r2SCAN+rVV10 run on NaInSn2Se2S4 (C2/m) finished: bulk modulus = 31 GPa